{"formula": "Ga6PAs2Sb3", "sg": "Cm", "xc": "DFT-PBEsol", "calculated band gap [eV]": 0.00}